Computed values

Q: What does BEEF-vdW on rev-vdW-DF2 geometries give for an ordered monolayer of the phosphonic acid C2H7O3P (R-PO(OH)2 → RPO3H* + ½ H2, R = ethyl) on adsorbate-free Cu(111) surface (remark: this kind of calculation missed its lab check)?
A: The packing density with the lowest energy per molecule (out of 3.64, 4.55 and 5.21) is 4.55 molecules/nm².

Q: What does rev-vdW-DF2 give for an ordered monolayer of the carboxylic acid C5H10O2 (R-COOH → RCOO* + H*, R = butyl, H* on a surface anion) on bare α-Al2O3(0001) (remark: this kind of calculation missed its lab check; at one density or more, a surface atom has sunk, which raises the work function, and another form may be as low)?
A: The packing density with the lowest energy per molecule (out of 2.56, 3.41 and 5.11) is 2.56 molecules/nm².

Q: What does rev-vdW-DF2 give for an ordered monolayer of the thiol C6H6S (R-SH → RS* + H*, R = phenyl, H* on a surface anion) on clean (001) surface of monoclinic WO3 (remark: this kind of calculation missed its lab check; at one density or more, protons moved, so the layer isn't quite the equation's product)?
A: The packing density with the lowest energy per molecule (out of 1.84 and 3.69) is 3.69 molecules/nm².

Task: estimate the BEEF-vdW on rev-vdW-DF2 geometries result for an ordered monolayer of the carboxylic acid C11H5F17O2 (R-COOH → RCOO* + H*, R = 1H,1H,2H,2H-perfluorodecyl, H* on a surface anion) on bare Cu2O(111) (remark: this kind of calculation missed its lab check; a non-stoichiometric surface may be more stable; at one density or more, includes a rearrangement of the surface; at one density or more, protons moved, so the layer isn't quite the equation's product; at one density or more, the reference surface relaxed to a lower form).
Answer: packing density with the lowest energy per molecule (out of 1.61, 2.15 and 3.23) 3.23 molecules/nm²

Task: estimate the r2SCAN+rVV10 on rev-vdW-DF2 geometries result for an ordered monolayer of the thiol C6HF5S (R-SH → RS* + H*, R = pentafluorophenyl, H* on a surface anion) on clean (-111) surface of monoclinic HfO2 (remark: this kind of calculation missed its lab check).
Answer: packing density with the lowest energy per molecule (out of 2.29 and 3.44) 2.29 molecules/nm²

Q: What does rev-vdW-DF2 give for an ordered monolayer of the alcohol C12H26O (R-OH → RO* + H*, R = dodecyl, H* on a surface anion) on TiO2 (anatase, (101) surface, no adsorbates) (remark: this kind of calculation missed its lab check; at one density or more, protons moved, so the layer isn't quite the equation's product)?
A: The packing density with the lowest energy per molecule (out of 2.58, 3.45 and 5.17) is 5.17 molecules/nm².

Q: What does BEEF-vdW on rev-vdW-DF2 geometries give for an ordered monolayer of the phosphonic acid C11H25O4P (R-PO(OH)2 → RPO3H* + ½ H2, R = 11-hydroxyundecyl) on bare Mo(110) (remark: this kind of calculation missed its lab check)?
A: The packing density with the lowest energy per molecule (out of 3.58, 4.09 and 4.77) is 4.77 molecules/nm².

Q: What does r2SCAN+rVV10 on rev-vdW-DF2 geometries give for an ordered monolayer of the phosphonic acid C12H24F3O3P (R-PO(OH)2 → RPO3H* + ½ H2, R = 12,12,12-trifluorododecyl) on adsorbate-free W(110) surface (remark: this kind of calculation missed its lab check)?
A: The packing density with the lowest energy per molecule (out of 3.54, 4.04 and 4.72) is 4.72 molecules/nm².